Relaxed structures from a DFT study of interstitial O near the interface of SiO2 on Si0.5Ge0.5(001) strained to Si

They can include metastable forms and reference structures, such as a clean host or a free molecule. Learned potentials proposed many of the starting structures, and made any amorphous part.

A periodic cell (Ge44H6O70Si89, charge -2), relaxed in r2SCAN:
209
Lattice="10.8886 0 0 0 10.8886 0 0.5626 0.159 30.5215" pbc="T T T"
O 2.885 8.17 0.131
O 8.385 2.682 0.259
Si 4.393 4.112 0.637
Si 1.724 7.091 0.602
Si 3.952 9.329 0.637
Si 1.322 1.222 0.691
Si 7.301 1.545 0.773
Si 7.504 7.345 0.772
Si 9.154 9.073 0.751
Si 9.44 3.782 0.903
Si 2.807 5.384 1.86
Ge 5.627 8.233 1.945
Si 8.298 5.496 2.02
Ge 0.152 8.219 1.968
Si 2.82 10.885 1.999
Ge 5.718 2.779 2.051
Si 8.297 10.811 2.098
Ge 0.113 2.605 2.181
Ge 4.2 6.767 3.296
Ge 4.216 1.387 3.367
Si 1.533 4.081 3.382
Ge 9.714 6.795 3.432
Si 1.49 9.561 3.422
Si 7.002 4.159 3.473
Si 6.888 9.564 3.47
Ge 9.615 1.254 3.562
Si 2.876 8.185 4.726
Si 2.889 2.78 4.778
Si 8.316 2.772 4.839
Ge 0.177 5.396 4.841
Ge 5.547 5.443 4.822
Si 8.312 8.212 4.778
Ge 0.148 10.81 4.925
Ge 5.543 10.902 4.863
Ge 1.546 1.4 6.203
Ge 6.963 1.41 6.239
Si 4.188 4.099 6.227
Si 9.659 4.077 6.236
Ge 1.568 6.831 6.199
Ge 6.971 6.845 6.186
Si 4.159 9.517 6.199
Si 9.611 9.496 6.266
Ge 0.158 2.763 7.641
Ge 5.581 2.794 7.641
Si 2.869 5.442 7.627
Si 8.288 5.431 7.572
Ge 0.147 8.184 7.627
Ge 5.584 8.225 7.608
Si 2.839 10.87 7.592
Si 8.291 10.885 7.63
Ge 4.168 1.376 8.983
Ge 9.634 1.379 9.044
Si 1.538 4.107 9.028
Si 6.979 4.139 9.022
Ge 4.21 6.83 9.036
Ge 9.622 6.786 8.994
Si 1.512 9.559 9.017
Si 6.946 9.568 9.027
Si 2.878 2.77 10.412
Si 8.303 2.808 10.424
Ge 11.008 5.413 10.407
Si 2.866 8.247 10.412
Si 8.302 8.201 10.373
Ge 5.54 10.908 10.403
Ge 5.606 5.45 10.457
Ge 11.036 10.881 10.451
Ge 1.567 1.395 11.842
Ge 6.899 1.449 11.784
Si 4.209 4.088 11.829
Ge 1.522 6.822 11.757
Si 9.616 9.518 11.784
Si 4.162 9.611 11.836
Si 9.66 4.102 11.859
Ge 6.997 6.869 11.852
Si 8.213 10.877 13.076
Ge 11.068 2.767 13.249
Si 2.854 5.443 13.157
Ge 11.013 8.176 13.166
Ge 5.572 8.305 13.192
Ge 5.537 2.775 13.315
Si 8.342 5.466 13.251
Si 2.867 10.93 13.323
Ge 9.583 1.279 14.459
Ge 4.153 6.892 14.51
Si 1.587 4.133 14.633
Si 6.976 4.155 14.628
Si 1.482 9.492 14.581
Si 6.917 9.681 14.598
Ge 9.66 6.869 14.682
Ge 4.17 1.415 14.858
Si 10.898 10.756 15.847
Si 8.367 2.733 15.889
Ge 5.732 5.728 15.876
Si 8.254 8.341 15.923
Si 2.896 8.261 15.997
Ge 11.118 5.47 16.05
Si 3.016 3.055 16.227
Ge 5.634 10.92 16.232
O 1.004 0.972 16.545
Si 10.021 3.716 17.21
Si 4.257 4.687 17.31
Si 1.841 6.658 17.35
Si 9.38 9.796 17.345
Si 7.342 1.303 17.419
Ge 7.203 6.861 17.361
Si 4.348 9.338 17.495
Si 0.744 2.078 17.702
O 2.243 2.72 17.691
O 8.429 0.151 17.903
O 3.057 5.68 17.864
H 3.406 10.243 18.25
H 9.482 4.137 18.52
O 5.081 4.131 18.607
O 6.975 2.279 18.699
O 1.062 7.227 18.667
O 9.95 8.985 18.662
O 11.214 1.251 19.04
Si 5.981 8.151 19.065
Si 6.369 3.609 19.428
Si 10.632 7.731 19.444
O 7.446 4.799 19.692
O 9.613 6.489 19.675
O 6.096 9.754 19.653
O 4.76 7.427 19.971
O 7.244 7.561 20.116
Si 8.107 6.208 20.244
Si 10.952 1.29 20.626
O 5.828 3.128 20.872
O 11.154 8.261 20.892
O 9.369 1.221 21.012
O 0.69 2.672 21.148
Si 5.759 10.317 21.122
O 4.744 0.701 21.154
O 0.759 10.872 21.311
O 3.284 2.829 21.557
Si 4.727 7.574 21.573
Si 4.77 2.23 21.686
O 7.094 10.899 21.826
O 1.74 4.964 21.862
O 8.259 5.967 21.861
Si 11.003 9.503 21.898
O 3.201 7.254 22.045
O 5.109 9.103 21.997
Si 8.632 0.28 22.115
Si 1.835 3.341 22.054
O 9.424 9.759 22.173
O 5.694 6.535 22.369
Si 2.442 6.067 22.807
Si 7.084 5.971 22.957
O 5.271 2.317 23.236
O 0.811 9.158 23.317
O 6.902 4.445 23.474
O 8.742 1.003 23.561
O 1.5 2.872 23.567
O 3.547 5.218 23.645
O 1.394 6.668 23.884
Si 6.104 3.275 24.233
O 7.501 6.912 24.22
H 1.853 3.353 24.321
Si 0.657 7.997 24.424
O 9.998 7.645 24.681
Si 8.13 1.119 25.038
O 7.104 2.362 25.117
Si 3.889 5.027 25.193
O 5.102 3.983 25.293
Si 8.626 7.148 25.343
O 7.36 10.627 25.437
O 2.568 4.332 25.838
O 1.298 8.489 25.819
O 4.214 6.457 25.86
O 9.365 1.414 26.044
O 8.855 5.722 26.094
O 5.567 8.743 26.245
H 2.801 10.486 26.257
O 8.12 8.28 26.405
Si 7.008 9.46 26.502
O 0.791 2.636 26.725
Si 4.639 7.595 26.927
Si 2.154 9.336 26.898
Si 2.048 3.552 27.149
Si 10.189 2.175 27.193
O 3.306 8.331 27.488
O 9.407 3.543 27.601
Si 9.056 5.131 27.578
O 3.236 2.633 27.735
O 5.411 4.159 27.951
O 6.972 10.162 27.966
O 5.479 6.831 28.093
O 1.165 9.891 28.061
O 5.444 1.452 28.245
O 1.693 4.675 28.24
O 10.277 5.991 28.234
O 10.387 1.101 28.393
O 7.695 5.357 28.412
Si 4.646 2.833 28.496
Si 6.107 5.447 28.659
Si 6.203 0.236 29.011
Si 0.651 5.517 29.133
Si 11.076 10.685 29.081
O 9.962 9.67 29.68
O 1.469 6.747 29.779
O 5.122 10.234 29.825
H 7.765 7.288 29.861
O 7.285 0.932 29.976
O 4.429 3.135 30.077
H 2.418 2.271 30.178
O 10.946 4.518 30.232
O 5.807 5.363 30.253
O 0.998 0.267 30.392

A periodic cell (Ge44H6O70Si89), relaxed in HSE06:
209
Lattice="10.8886 0 0 0 10.8886 0 0.5626 0.159 30.5215" pbc="T T T"
O 2.878 8.146 0.178
O 8.381 2.67 0.3
Si 1.711 7.075 0.635
Si 1.321 1.197 0.719
Si 4.383 4.138 0.668
Si 3.942 9.308 0.671
Si 7.286 1.545 0.8
Si 7.511 7.333 0.795
Si 9.151 9.084 0.771
Si 9.458 3.762 0.906
Si 2.804 5.388 1.911
Si 8.315 5.484 2.032
Ge 0.143 8.219 1.995
Ge 5.63 8.213 1.97
Si 2.807 10.857 2.036
Ge 5.712 2.788 2.075
Si 8.283 10.807 2.129
Ge 0.119 2.591 2.207
Ge 4.209 6.758 3.333
Ge 4.213 1.377 3.381
Si 1.535 4.066 3.415
Si 7.015 4.153 3.493
Ge 9.715 6.784 3.454
Si 1.488 9.541 3.459
Si 6.884 9.546 3.498
Ge 9.617 1.241 3.584
Si 2.89 2.76 4.806
Ge 5.556 5.429 4.85
Si 2.878 8.168 4.759
Si 8.309 8.191 4.805
Si 8.32 2.757 4.862
Ge 0.173 5.383 4.865
Ge 5.533 10.89 4.881
Ge 0.144 10.795 4.953
Ge 1.547 1.38 6.232
Si 4.192 4.082 6.248
Ge 1.57 6.808 6.222
Ge 6.974 6.825 6.227
Si 4.153 9.507 6.225
Ge 6.962 1.391 6.253
Si 9.658 4.061 6.262
Si 9.606 9.478 6.287
Si 2.87 5.421 7.647
Si 8.298 5.408 7.612
Ge 0.149 8.164 7.642
Ge 5.576 8.213 7.632
Si 2.839 10.851 7.625
Si 8.288 10.866 7.646
Ge 0.157 2.742 7.665
Ge 5.586 2.774 7.658
Ge 4.177 1.359 9.005
Si 1.545 4.083 9.047
Ge 9.644 6.764 9.021
Si 1.508 9.532 9.038
Si 6.946 9.551 9.046
Ge 9.63 1.353 9.063
Si 6.983 4.105 9.05
Ge 4.202 6.814 9.057
Si 2.885 2.748 10.43
Ge 11.029 5.387 10.437
Si 2.851 8.218 10.437
Si 8.3 8.175 10.375
Ge 5.549 10.896 10.432
Si 8.304 2.771 10.454
Ge 5.602 5.425 10.463
Ge 11.027 10.85 10.466
Ge 1.562 1.369 11.841
Ge 6.905 1.424 11.841
Si 4.212 4.077 11.846
Ge 1.531 6.79 11.819
Ge 7.006 6.83 11.848
Si 9.593 9.488 11.793
Si 4.159 9.586 11.837
Si 9.662 4.076 11.866
Si 8.219 10.833 13.12
Ge 11.072 2.744 13.246
Si 2.89 5.416 13.219
Ge 10.96 8.131 13.185
Ge 5.58 8.263 13.167
Ge 5.547 2.795 13.345
Si 8.343 5.43 13.255
Si 2.863 10.901 13.307
Ge 9.608 1.254 14.464
Si 1.458 9.459 14.534
Si 1.585 4.094 14.643
Ge 4.245 6.857 14.561
Si 6.901 9.597 14.606
Si 7.019 4.146 14.685
Ge 9.643 6.793 14.726
Ge 4.16 1.41 14.814
Si 10.931 10.735 15.835
Si 8.376 2.668 15.91
Si 2.813 8.179 15.925
Ge 5.777 5.691 16.022
Si 8.262 8.301 15.972
Ge 11.12 5.403 16.081
Si 3.006 3.005 16.213
Ge 5.619 10.908 16.161
O 1.068 0.89 16.567
Si 10.068 3.606 17.208
Si 4.231 4.609 17.338
Si 3.986 9.603 17.331
Si 9.421 9.776 17.323
Si 7.323 1.205 17.389
Si 1.844 6.604 17.358
Ge 6.896 7.222 17.559
Si 0.79 2.002 17.71
O 2.278 2.662 17.695
O 3.075 5.654 17.872
O 8.412 10.96 17.873
H 3.06 10.55 18.01
O 5.034 4.015 18.622
H 9.591 3.98 18.551
O 9.983 8.959 18.625
O 6.854 2.09 18.678
O 1.153 7.275 18.666
Si 5.338 8.536 18.858
O 11.212 1.215 19.041
Si 8.041 6.122 19.312
O 9.655 6.382 19.284
Si 6.348 3.462 19.373
O 7.538 4.575 19.424
Si 10.648 7.677 19.368
O 5.966 9.816 19.688
O 4.734 7.52 19.997
Si 10.964 1.217 20.635
O 7.532 6.966 20.657
O 5.893 3.112 20.869
O 11.005 8.12 20.879
O 9.384 1.191 21.033
O 4.704 0.761 21.238
O 0.752 2.566 21.171
Si 5.693 10.375 21.189
O 0.721 10.734 21.223
O 3.325 2.939 21.532
Si 4.633 7.631 21.615
Si 4.782 2.306 21.719
O 8.152 6.279 21.773
O 7.081 10.89 21.8
O 1.665 4.934 21.912
Si 10.93 9.403 21.859
O 3.116 7.236 22.018
O 5.012 9.158 22.024
Si 8.622 0.254 22.125
Si 1.848 3.316 22.075
O 9.369 9.713 22.145
O 5.605 6.622 22.419
Si 2.382 6.051 22.834
Si 7.013 6.09 22.966
O 5.283 2.434 23.253
O 0.768 9.095 23.261
O 6.968 4.524 23.355
O 8.726 0.949 23.573
O 1.573 2.79 23.573
O 3.519 5.24 23.652
O 1.355 6.656 23.918
Si 6.175 3.391 24.201
O 7.473 6.954 24.249
H 1.938 3.247 24.334
Si 0.625 7.998 24.434
O 9.968 7.664 24.698
Si 8.12 1.152 25.046
O 7.175 2.461 25.052
Si 3.904 5.067 25.197
O 5.229 4.165 25.255
Si 8.598 7.2 25.381
O 7.28 10.715 25.476
O 2.658 4.249 25.837
O 1.282 8.545 25.791
O 4.135 6.513 25.86
O 9.357 1.43 26.044
O 8.823 5.786 26.142
O 5.536 8.768 26.258
H 2.76 10.543 26.268
O 8.093 8.364 26.395
Si 6.957 9.518 26.519
O 0.77 2.662 26.717
Si 4.592 7.631 26.935
Si 2.118 9.382 26.895
Si 10.173 2.2 27.195
Si 2.032 3.561 27.153
O 3.268 8.381 27.491
O 9.383 3.567 27.588
Si 9.009 5.148 27.61
O 3.159 2.636 27.836
O 5.325 4.165 27.975
O 6.92 10.191 27.991
O 5.422 6.835 28.086
O 1.112 9.906 28.054
O 1.638 4.749 28.157
O 5.39 1.467 28.308
O 10.203 5.997 28.325
O 10.369 1.128 28.397
O 7.625 5.342 28.41
Si 4.587 2.842 28.556
Si 6.042 5.453 28.661
Si 6.163 0.251 29.053
Si 0.623 5.509 29.144
Si 11.05 10.71 29.085
O 9.943 9.7 29.711
O 1.451 6.709 29.831
H 7.774 7.263 29.888
O 5.104 10.233 29.876
O 7.253 0.935 30.016
O 4.402 3.156 30.135
H 2.464 2.251 30.245
O 10.979 4.452 30.226
O 5.763 5.386 30.26
O 0.989 0.281 30.389

A periodic cell (Ge44H6O70Si89, charge -1, net moment 1 μB), relaxed in HSE06:
209
Lattice="10.8886 0 0 0 10.8886 0 0.5626 0.159 30.5215" pbc="T T T"
O 2.846 8.171 0.177
O 8.354 2.698 0.302
Si 1.669 7.108 0.615
Si 3.925 9.333 0.637
Si 1.318 1.214 0.706
Si 4.402 4.196 0.714
Si 7.252 1.581 0.807
Si 9.441 3.804 0.847
Si 7.511 7.366 0.77
Si 9.132 9.14 0.754
Si 2.8 5.447 1.913
Ge 5.622 8.24 1.941
Si 8.31 5.513 2.013
Ge 0.122 8.259 1.987
Si 2.798 10.868 2.03
Ge 5.7 2.814 2.112
Si 8.266 10.845 2.131
Ge 0.113 2.638 2.161
Ge 4.211 6.799 3.334
Ge 4.204 1.38 3.385
Si 1.538 4.085 3.395
Ge 9.711 6.8 3.442
Si 7.021 4.181 3.498
Si 1.484 9.557 3.458
Si 6.879 9.557 3.487
Ge 9.624 1.282 3.56
Si 2.881 2.768 4.798
Ge 5.552 5.45 4.848
Si 2.876 8.189 4.766
Si 8.301 8.196 4.797
Si 8.324 2.775 4.861
Ge 0.172 5.392 4.851
Ge 0.136 10.82 4.939
Ge 5.528 10.89 4.88
Ge 1.548 1.384 6.233
Ge 6.967 1.389 6.243
Si 4.192 4.083 6.237
Ge 1.572 6.806 6.215
Ge 6.977 6.829 6.232
Si 4.156 9.512 6.236
Si 9.667 4.068 6.263
Si 9.605 9.484 6.272
Ge 5.584 2.765 7.647
Si 2.869 5.412 7.643
Si 8.301 5.404 7.617
Ge 0.146 8.161 7.629
Ge 5.577 8.21 7.641
Si 2.838 10.852 7.632
Si 8.286 10.857 7.642
Ge 0.158 2.739 7.669
Ge 4.187 1.351 9.012
Si 6.988 4.081 9.045
Ge 9.652 6.759 9.025
Si 1.51 9.514 9.034
Ge 9.635 1.335 9.059
Si 1.552 4.07 9.053
Ge 4.207 6.794 9.055
Si 6.954 9.54 9.054
Si 2.889 2.73 10.44
Ge 11.033 5.37 10.442
Si 2.851 8.194 10.433
Si 8.303 8.156 10.389
Ge 5.557 10.88 10.442
Si 8.302 2.739 10.455
Ge 5.606 5.395 10.457
Ge 11.024 10.822 10.463
Ge 1.565 1.331 11.837
Ge 1.545 6.763 11.827
Ge 7.011 6.788 11.85
Si 9.604 9.461 11.809
Si 4.167 9.551 11.832
Ge 6.925 1.385 11.867
Si 4.229 4.047 11.855
Si 9.661 4.044 11.858
Ge 11.063 2.7 13.233
Si 2.914 5.39 13.225
Ge 10.968 8.094 13.197
Ge 5.577 8.212 13.164
Si 8.232 10.784 13.162
Si 8.342 5.381 13.262
Si 2.867 10.856 13.3
Ge 5.564 2.763 13.362
Ge 9.619 1.225 14.499
Si 1.475 9.415 14.544
Si 1.594 4.044 14.604
Ge 4.263 6.822 14.598
Si 6.911 9.501 14.623
Si 7.026 4.115 14.722
Ge 9.649 6.738 14.726
Ge 4.177 1.345 14.801
Si 10.946 10.68 15.846
Si 8.37 2.623 15.955
Ge 11.137 5.339 16.048
Si 2.816 8.135 15.96
Si 8.253 8.188 16.016
Ge 5.811 5.678 16.078
Ge 5.612 10.814 16.147
Si 3.019 2.959 16.159
O 1.094 0.785 16.626
Si 10.105 3.553 17.202
Si 4.231 4.549 17.304
Si 9.431 9.686 17.304
Si 7.31 1.09 17.373
Si 1.837 6.528 17.356
Si 4.007 9.529 17.384
O 2.31 2.624 17.647
Si 0.828 1.96 17.707
Ge 6.952 7.132 17.707
O 3.076 5.585 17.862
O 8.424 10.87 17.85
H 3.098 10.495 18.055
O 5 3.872 18.561
H 9.745 3.959 18.569
O 9.995 8.873 18.604
O 6.755 1.884 18.675
O 1.115 7.145 18.671
Si 5.401 8.498 18.916
O 0.378 1.265 19.084
O 7.568 4.343 19.166
Si 6.319 3.311 19.299
O 9.603 6.336 19.377
Si 10.633 7.6 19.385
Si 8.028 5.885 19.483
O 6.008 9.808 19.708
O 4.9 7.471 20.091
Si 10.978 1.245 20.672
O 5.892 3.081 20.821
O 11.034 8.099 20.861
O 9.388 1.207 21.014
O 7.661 6.071 21.035
O 4.678 0.768 21.188
Si 5.701 10.409 21.194
O 0.718 10.737 21.216
O 0.738 2.589 21.258
O 3.318 2.97 21.451
Si 4.759 2.31 21.685
Si 4.729 7.65 21.707
Si 10.917 9.395 21.827
O 7.076 10.965 21.794
O 1.703 4.96 22.003
O 3.207 7.228 22.04
O 5.022 9.209 22.043
O 9.337 9.685 22.017
Si 8.635 0.252 22.106
Si 1.884 3.337 22.111
Si 7.159 5.936 22.569
O 5.754 6.746 22.558
Si 2.464 6.078 22.901
O 6.932 4.417 23.076
O 5.214 2.434 23.226
O 0.735 9.104 23.226
O 8.288 6.559 23.509
O 8.83 0.884 23.558
O 1.718 2.775 23.608
O 3.618 5.277 23.692
O 1.477 6.737 23.979
Si 6.217 3.374 24.093
H 2.118 3.228 24.355
Si 0.728 8.083 24.477
O 7.229 2.427 24.895
O 10.146 7.699 24.928
Si 8.175 1.11 25.025
Si 8.66 7.09 25.002
O 5.389 4.218 25.2
Si 4.048 5.107 25.234
O 7.577 8.182 25.359
O 7.401 10.694 25.505
O 1.485 8.789 25.691
O 2.806 4.254 25.855
O 4.261 6.528 25.938
O 9.417 1.507 25.983
O 8.733 5.781 25.992
O 5.543 8.852 26.51
Si 7.132 9.401 26.537
H 2.956 10.648 26.54
O 0.779 2.775 26.67
Si 4.621 7.675 27.047
Si 2.208 9.461 26.965
Si 10.187 2.282 27.146
Si 2.038 3.654 27.14
O 8.352 8.676 27.399
O 9.374 3.639 27.528
Si 8.966 5.221 27.482
O 3.221 8.331 27.561
O 3.072 2.72 27.939
O 6.879 10.422 27.908
O 5.265 4.227 28.017
O 1.615 4.884 28.083
O 1.095 9.933 28.056
O 10.161 6.067 28.215
O 7.603 5.382 28.331
O 5.356 6.865 28.256
O 10.405 1.216 28.364
O 5.289 1.557 28.398
Si 4.513 2.926 28.623
Si 6.047 5.485 28.696
Si 6.119 0.313 29.021
Si 0.556 5.586 29.066
Si 11.033 10.772 29.053
O 9.918 9.793 29.718
O 1.368 6.755 29.839
H 7.797 7.279 29.864
O 5.075 10.257 29.859
O 7.163 0.984 30.07
O 10.91 4.502 30.135
O 4.331 3.264 30.201
H 2.489 2.26 30.25
O 5.882 5.36 30.318
O 0.977 0.32 30.375

A periodic cell (Ge44H6O70Si89, charge -2), relaxed in HSE06:
209
Lattice="10.8886 0 0 0 10.8886 0 0.5626 0.159 30.5215" pbc="T T T"
O 2.885 8.151 0.178
O 8.376 2.672 0.282
Si 4.398 4.129 0.617
Si 1.72 7.066 0.596
Si 1.325 1.192 0.697
Si 7.287 1.528 0.75
Si 3.939 9.324 0.652
Si 7.514 7.332 0.774
Si 9.15 9.082 0.754
Si 9.45 3.769 0.881
Si 2.821 5.383 1.87
Ge 5.634 8.221 1.94
Ge 5.708 2.766 2.031
Si 8.305 5.48 2.015
Ge 0.149 8.207 1.96
Si 2.801 10.854 2.028
Si 8.287 10.809 2.103
Ge 0.125 2.6 2.173
Ge 4.214 6.757 3.297
Ge 4.218 1.371 3.358
Si 1.547 4.07 3.38
Ge 9.719 6.778 3.424
Si 1.485 9.528 3.437
Ge 9.627 1.244 3.55
Si 7.005 4.136 3.458
Si 6.891 9.548 3.472
Si 2.885 8.162 4.732
Si 2.896 2.761 4.776
Si 8.325 2.755 4.829
Ge 0.184 5.382 4.834
Ge 5.556 5.422 4.813
Si 8.318 8.191 4.774
Ge 0.145 10.792 4.923
Ge 5.541 10.888 4.858
Ge 1.554 1.377 6.198
Ge 6.973 1.389 6.228
Si 4.197 4.08 6.22
Si 9.667 4.058 6.228
Ge 1.578 6.805 6.198
Ge 6.982 6.817 6.183
Si 4.164 9.5 6.198
Si 9.612 9.476 6.261
Ge 0.166 2.74 7.632
Ge 5.595 2.775 7.63
Si 2.881 5.419 7.622
Si 8.306 5.409 7.575
Ge 0.159 8.166 7.618
Ge 5.594 8.201 7.598
Si 2.849 10.85 7.591
Si 8.299 10.864 7.623
Ge 4.187 1.355 8.974
Ge 9.646 1.352 9.036
Si 1.554 4.079 9.019
Si 6.994 4.112 9.019
Ge 4.221 6.809 9.027
Ge 9.646 6.764 8.989
Si 1.525 9.534 9.01
Si 6.962 9.539 9.014
Si 2.896 2.744 10.401
Si 8.314 2.775 10.418
Ge 5.617 5.425 10.445
Ge 11.036 5.391 10.399
Si 2.877 8.223 10.402
Si 8.319 8.177 10.359
Ge 5.556 10.877 10.391
Ge 11.049 10.856 10.441
Ge 1.587 1.365 11.829
Ge 6.915 1.409 11.78
Si 4.223 4.064 11.82
Si 9.677 4.077 11.831
Ge 1.547 6.797 11.765
Ge 7.012 6.842 11.832
Si 9.629 9.489 11.773
Si 4.173 9.585 11.823
Si 8.238 10.842 13.072
Ge 11.089 2.747 13.219
Si 2.886 5.419 13.166
Si 8.362 5.435 13.216
Ge 11.036 8.161 13.163
Ge 5.59 8.274 13.171
Ge 5.54 2.733 13.297
Si 2.887 10.901 13.31
Ge 9.631 1.247 14.431
Ge 4.196 6.868 14.521
Si 1.602 4.099 14.614
Si 7.023 4.09 14.576
Si 1.523 9.461 14.583
Si 6.921 9.649 14.581
Ge 9.691 6.818 14.652
Ge 4.185 1.374 14.852
Ge 5.736 5.6 15.846
Si 10.939 10.739 15.835
Si 8.393 2.678 15.853
Si 8.305 8.321 15.869
Ge 11.148 5.438 16.032
Si 2.922 8.236 16.011
Si 3.003 3.006 16.212
Ge 5.635 10.87 16.227
O 1.003 0.929 16.608
Si 10.036 3.681 17.165
Si 4.244 4.617 17.308
Si 1.858 6.632 17.349
Ge 6.951 7.064 17.255
Si 9.41 9.78 17.303
Si 7.347 1.261 17.381
Si 4.259 9.405 17.557
Si 0.743 2.068 17.732
O 2.239 2.707 17.677
O 8.441 0.113 17.844
O 3.081 5.654 17.832
H 3.265 10.398 18.098
H 9.476 4.118 18.459
O 6.973 2.24 18.637
O 5.075 4.067 18.585
O 9.999 8.975 18.593
O 1.076 7.2 18.654
O 11.179 1.342 19.095
Si 5.839 8.242 19.13
Si 7.946 6.289 19.214
Si 6.378 3.558 19.399
Si 10.626 7.709 19.403
O 9.553 6.491 19.491
O 7.465 4.758 19.582
O 6.092 9.791 19.715
O 7.181 7.501 19.973
O 4.68 7.51 20.059
Si 10.967 1.318 20.699
O 5.888 3.092 20.844
O 11.089 8.217 20.861
O 4.715 0.73 21.128
O 9.39 1.275 21.106
Si 5.741 10.367 21.183
O 0.738 10.826 21.248
O 0.761 2.65 21.253
O 3.348 2.927 21.522
Si 4.794 2.252 21.683
Si 4.682 7.631 21.675
O 7.084 10.965 21.843
O 1.746 4.988 21.948
Si 10.962 9.478 21.861
Si 1.912 3.371 22.13
O 3.163 7.305 22.133
O 5.08 9.17 22.057
O 9.385 9.748 22.093
Si 8.63 0.285 22.157
O 5.735 6.638 22.39
Si 2.423 6.101 22.918
O 5.308 2.252 23.21
O 0.769 9.18 23.277
O 6.771 4.457 23.507
O 8.77 0.893 23.641
O 1.691 2.867 23.636
O 3.533 5.314 23.749
Si 6.438 6.044 23.718
O 1.319 6.725 23.919
O 7.789 6.909 24.013
Si 6.034 3.225 24.283
H 2.087 3.359 24.377
Si 0.698 8.099 24.473
O 10.064 7.833 24.902
O 5.527 6.135 25.025
Si 8.096 1.073 25.088
O 7.116 2.34 25.099
O 4.958 3.763 25.339
Si 4.074 5.184 25.294
Si 8.662 7.199 25.334
O 7.261 10.616 25.471
O 1.482 8.68 25.75
O 2.626 4.273 25.769
O 9.31 1.376 26.12
O 8.886 5.775 26.09
O 5.418 8.716 26.252
O 3.642 6.41 26.357
O 7.972 8.251 26.371
H 2.813 10.716 26.404
Si 6.86 9.423 26.493
O 0.762 2.632 26.709
Si 2.185 9.506 26.945
Si 4.475 7.611 27.034
Si 2.042 3.575 27.058
Si 10.168 2.206 27.198
O 9.384 3.583 27.581
Si 9.028 5.167 27.568
O 3.3 8.565 27.665
O 3.169 2.653 27.79
O 5.361 4.204 27.966
O 1.061 9.966 28.033
O 6.848 10.13 27.968
O 1.618 4.684 28.16
O 5.436 6.901 28.166
O 5.415 1.494 28.278
O 10.215 6.013 28.306
O 7.649 5.393 28.373
O 10.348 1.187 28.46
Si 4.594 2.873 28.484
Si 6.067 5.497 28.646
Si 6.151 0.251 29.006
Si 0.635 5.5 29.103
Si 11.023 10.745 29.086
O 9.921 9.715 29.703
O 1.474 6.701 29.796
H 7.788 7.263 29.867
O 5.083 10.292 29.887
O 7.274 0.907 29.968
O 4.401 3.171 30.082
H 2.487 2.213 30.206
O 10.97 4.495 30.233
O 5.825 5.373 30.261
O 0.966 0.267 30.415
